DFT results

1. NaSbSCl₂ (space group Cmcm), gap: HSE06, wavelength: 589, thickness: 500: r2SCAN with independent particles and HSE06's gap, at 589 nm refractive index at 589 nm (for photon energies below the direct gap) 2.00, optical birefringence at λ = 589 nm (provided ħω is below the direct bandgap) 0.257
2. Cs₃AsO₄ (space group I4̄2m), gap: HSE06, wavelength: 589, thickness: 500: r2SCAN with independent particles and HSE06's gap, at 589 nm refractive index at 589 nm (for photon energies below the direct gap) 1.68, optical birefringence at λ = 589 nm (provided ħω is below the direct bandgap) 0.004
3. ordered CsSnBr₀.₅Cl₂.₅ (space group P2₁/c), gap: HSE06, wavelength: 589, thickness: 500: r2SCAN+rVV10 with independent particles and HSE06's gap, at 589 nm refractive index at 589 nm (for photon energies below the direct gap) 2.02, optical birefringence at λ = 589 nm (provided ħω is below the direct bandgap) 0.282
4. Tc₄O₁₁F₆ (space group P1̄), gap: G0W0, wavelength: 589, thickness: 500: r2SCAN+rVV10 with independent particles and G0W0's gap, at 589 nm refractive index at 589 nm (for photon energies below the direct gap) 2.30, optical birefringence at λ = 589 nm (provided ħω is below the direct bandgap) 0.364
5. Li₂Ge₃ON₄ (space group Cm), gap: HSE06, wavelength: 589, thickness: 500: r2SCAN with independent particles and HSE06's gap, at 589 nm refractive index at 589 nm (for photon energies below the direct gap) 2.11, optical birefringence at λ = 589 nm (provided ħω is below the direct bandgap) 0.037
6. CaSnSiS₄ (space group Pnma), gap: HSE06, wavelength: 589, thickness: 500: r2SCAN with independent particles and HSE06's gap, at 589 nm refractive index at 589 nm (for photon energies below the direct gap) 2.52, optical birefringence at λ = 589 nm (provided ħω is below the direct bandgap) 0.043
7. CsLuF₄ (space group Cmcm), gap: HSE06, wavelength: 589, thickness: 500: r2SCAN with independent particles and HSE06's gap, at 589 nm refractive index at 589 nm (for photon energies below the direct gap) 1.45, optical birefringence at λ = 589 nm (provided ħω is below the direct bandgap) 0.015
8. Ba₃MoO₆ (space group Fm3̄m), gap: HSE06, wavelength: 589, thickness: 500: r2SCAN with independent particles and HSE06's gap, at 589 nm refractive index at 589 nm (for photon energies below the direct gap) 2.19, optical birefringence at λ = 589 nm (provided ħω is below the direct bandgap) 0.000
9. Ba(SCN)₂ (space group C2/c), gap: HSE06, wavelength: 589, thickness: 500: r2SCAN with independent particles and HSE06's gap, at 589 nm refractive index at 589 nm (for photon energies below the direct gap) 1.95, optical birefringence at λ = 589 nm (provided ħω is below the direct bandgap) 0.701
10. HfSnS₃ (space group Pnma), gap: G0W0, wavelength: 589, thickness: 500: r2SCAN with independent particles and G0W0's gap, at 589 nm refractive index at 589 nm (for photon energies below the direct gap) 2.91, optical birefringence at λ = 589 nm (provided ħω is below the direct bandgap) 0.142
11. Rb₂CdF₄ (space group I4/mmm), gap: HSE06, wavelength: 589, thickness: 500: r2SCAN+rVV10 with independent particles and HSE06's gap, at 589 nm refractive index at 589 nm (for photon energies below the direct gap) 1.48, optical birefringence at λ = 589 nm (provided ħω is below the direct bandgap) 0.004
12. KCdF3 (space group P4/mbm), gap: HSE06, wavelength: 589, thickness: 500: r2SCAN with independent particles and HSE06's gap, at 589 nm refractive index at 589 nm (for photon energies below the direct gap) 1.49, optical birefringence at λ = 589 nm (provided ħω is below the direct bandgap) 0.004
13. ordered Ba₀.₅Sr₀.₅S (space group R3̄m), gap: HSE06, wavelength: 589, thickness: 500: r2SCAN with independent particles and HSE06's gap, at 589 nm refractive index at 589 nm (for photon energies below the direct gap) 2.17, optical birefringence at λ = 589 nm (provided ħω is below the direct bandgap) 0.006
14. PbSn(OH)₄ (space group C2), gap: HSE06, wavelength: 589, thickness: 500: r2SCAN+rVV10 with independent particles and HSE06's gap, at 589 nm refractive index at 589 nm (for photon energies below the direct gap) 2.02, optical birefringence at λ = 589 nm (provided ħω is below the direct bandgap) 0.089
15. Li2BeO2 (space group P-3m1), gap: HSE06, wavelength: 589, thickness: 500: r2SCAN+rVV10 with independent particles and HSE06's gap, at 589 nm refractive index at 589 nm (for photon energies below the direct gap) 1.75, optical birefringence at λ = 589 nm (provided ħω is below the direct bandgap) 0.030
16. Cs₂S₂O₇ (space group P1), gap: HSE06, wavelength: 589, thickness: 500: PBEsol with independent particles and HSE06's gap, at 589 nm refractive index at 589 nm (for photon energies below the direct gap) 1.56, optical birefringence at λ = 589 nm (provided ħω is below the direct bandgap) 0.011
17. Li₂Sr₂MoN₄ (space group P1̄), gap: HSE06, wavelength: 589, thickness: 500: PBEsol with independent particles and HSE06's gap, at 589 nm refractive index at 589 nm (for photon energies below the direct gap) 2.36, optical birefringence at λ = 589 nm (provided ħω is below the direct bandgap) 0.095
18. ScIn₃Br₆ (space group R3̄), gap: HSE06, wavelength: 589, thickness: 500: r2SCAN with independent particles and HSE06's gap, at 589 nm refractive index at 589 nm (for photon energies below the direct gap) 2.33, optical birefringence at λ = 589 nm (provided ħω is below the direct bandgap) 0.040
19. RbInSiO₄ (space group Pna2₁), gap: HSE06, wavelength: 589, thickness: 500: r2SCAN+rVV10 with independent particles and HSE06's gap, at 589 nm refractive index at 589 nm (for photon energies below the direct gap) 1.66, optical birefringence at λ = 589 nm (provided ħω is below the direct bandgap) 0.020
20. Na₂HfF₆ (space group P3̄1m), gap: HSE06, wavelength: 589, thickness: 500: r2SCAN with independent particles and HSE06's gap, at 589 nm refractive index at 589 nm (for photon energies below the direct gap) 1.43, optical birefringence at λ = 589 nm (provided ħω is below the direct bandgap) 0.004
21. K₂Sb₂B₂O₇ (space group P3̄m1), gap: HSE06, wavelength: 589, thickness: 500: r2SCAN+rVV10 with independent particles and HSE06's gap, at 589 nm refractive index at 589 nm (for photon energies below the direct gap) 2.00, optical birefringence at λ = 589 nm (provided ħω is below the direct bandgap) 0.202
22. Ge₂P₂Se₆ (space group Pc), gap: HSE06, wavelength: 589, thickness: 500: r2SCAN+rVV10 with independent particles and HSE06's gap, at 589 nm refractive index at 589 nm (for photon energies below the direct gap) 3.31, optical birefringence at λ = 589 nm (provided ħω is below the direct bandgap) 0.240
23. Ca₃BeTiN₄ (space group Pnna), gap: HSE06, wavelength: 589, thickness: 500: PBEsol with independent particles and HSE06's gap, at 589 nm refractive index at 589 nm (for photon energies below the direct gap) 2.49, optical birefringence at λ = 589 nm (provided ħω is below the direct bandgap) 0.124
24. SiClF₂ (space group P1̄), gap: HSE06, wavelength: 589, thickness: 500: r2SCAN with independent particles and HSE06's gap, at 589 nm refractive index at 589 nm (for photon energies below the direct gap) 1.66, optical birefringence at λ = 589 nm (provided ħω is below the direct bandgap) 0.215
25. NaAuF4 (space group I4/mcm), gap: HSE06, wavelength: 589, thickness: 500: r2SCAN with independent particles and HSE06's gap, at 589 nm refractive index at 589 nm (for photon energies below the direct gap) 1.65, optical birefringence at λ = 589 nm (provided ħω is below the direct bandgap) 0.118
26. SrRe₂O₈ (space group P4/nnc), gap: own, wavelength: 589, thickness: 500: r2SCAN with independent particles and r2SCAN's gap, at 589 nm refractive index at 589 nm (for photon energies below the direct gap) 1.89, optical birefringence at λ = 589 nm (provided ħω is below the direct bandgap) 0.006
27. Cs2U2O7 (space group C2/m), gap: HSE06, wavelength: 589, thickness: 500: PBEsol with independent particles and HSE06's gap, at 589 nm refractive index at 589 nm (for photon energies below the direct gap) 2.00, optical birefringence at λ = 589 nm (provided ħω is below the direct bandgap) 0.114
28. NaCa₄Nb₃S₁₂ (space group P2₁/c), gap: HSE06, wavelength: 589, thickness: 500: r2SCAN with independent particles and HSE06's gap, at 589 nm refractive index at 589 nm (for photon energies below the direct gap) 2.40, optical birefringence at λ = 589 nm (provided ħω is below the direct bandgap) 0.155
29. BaS₃ (space group P4̄2₁m), gap: HSE06, wavelength: 589, thickness: 500: r2SCAN with independent particles and HSE06's gap, at 589 nm refractive index at 589 nm (for photon energies below the direct gap) 2.49, optical birefringence at λ = 589 nm (provided ħω is below the direct bandgap) 0.187
30. cotunnite-type SrCl₂ (space group Pnma), gap: HSE06, wavelength: 589, thickness: 500: r2SCAN+rVV10 with independent particles and HSE06's gap, at 589 nm refractive index at 589 nm (for photon energies below the direct gap) 1.79, optical birefringence at λ = 589 nm (provided ħω is below the direct bandgap) 0.007
31. Li₃AuS₂ (space group Ibam), gap: HSE06, wavelength: 589, thickness: 500: r2SCAN+rVV10 with independent particles and HSE06's gap, at 589 nm refractive index at 589 nm (for photon energies below the direct gap) 2.45, optical birefringence at λ = 589 nm (provided ħω is below the direct bandgap) 0.058
32. Ba2(O2)F2 (space group C2/m), gap: HSE06, wavelength: 589, thickness: 500: r2SCAN with independent particles and HSE06's gap, at 589 nm refractive index at 589 nm (for photon energies below the direct gap) 1.67, optical birefringence at λ = 589 nm (provided ħω is below the direct bandgap) 0.081